DFT results

With r2SCAN+rVV10, we obtain for CaHf3N4 (space group Pm-3m) a net magnetization of 0.00 μ_B/atom.

With HSE06, we obtain for Ga2Al5IrO12 (space group R3) a calculated minimum vertical gap between the valence and conduction bands of 4.43 eV, a calculated E_gap with SO coupling of 4.04 eV and a ρ of 6.03 g/cm³.

With r²SCAN, we obtain for the LiAc2AgO4(1 1 -1) surface (space group P-1) a surface energy of 0.78 J/m^2.

With vdW-DF-cx, we obtain for Cu2Bi3I2 (space group R-3m) a net magnetization of 0.00 μ_B/atom.

With r²SCAN, we obtain for Ca2Cu3Be4Al3 (space group Cmmm) a formation energy per atom of -0.14 eV/atom.

With HSE06 (on a learned potential's structures, which DFT didn't relax again where its forces were small, with any size correction from that potential's own relaxations, and in HSE06's lattice), we obtain for Ba3Fe2TiO9 (space group P6_3mc) (remark: here with no correction for the supercell's size) a 3D migration barrier of interstitial H (HSE06) of 0.83 eV.

With r2SCAN+rVV10, we obtain for Sc3In3Se4S2 (space group Cmcm) a ρ of 4.98 g/cm³, a formation energy with respect to competing phases of 41 meV per atom and a cohesion energy of 4.55 eV/atom.

With r²SCAN, we obtain for LiTiWSbO8 (space group P-42_1m) a bulk elastic modulus of 133 GPa.

With r2SCAN+rVV10, we obtain for CsSc17Hf8Se28S14 (space group C2/m) a G of 17 GPa and a Young's modulus of 41 GPa.

Calculations on TlPO3 (space group P-421c) with HSE06 yield a calculated band gap E_g of 4.56 eV.

Calculations on B-type Dy2O3 with a search for hops corrected in HSE06 (with a learned potential, which alone relaxed some or all structures) (remark: here with no correction for the supercell's size) yield a HSE06-calculated migration energy E_m of Cu_i along the easiest route of 0.32 eV.

With r²SCAN, we obtain for the MnAl2Si(20-21) surface (space group P6_3/mmc) a surface energy of 1.54 J/m^2.